Calculated properties

Compound & Symmetry & Functional & Share of the lattice thermal conductivity that is tunnelling between modes at 300 K by the Boltzmann equation in r2SCAN [%] & Ratio of the lattice thermal conductivity in r2SCAN with dispersion forces at 300 K in the best direction to that in the worst & Lattice thermal conductivity in r2SCAN with dispersion forces at 300 K in the worst direction [W/(m K)] & Mean width of the phonons, as a share of their frequency, in r2SCAN with dispersion forces at 300 K [%] & Mean lattice thermal conductivity at 300 K by the Boltzmann equation in r2SCAN [W/(m K)] \\
\hline
MgCdSn2P4 & I-4 & Boltzmann equation in r2SCAN+rVV10 & 0.34 & 1 & 14.57 & 0.6 & 14.57 \\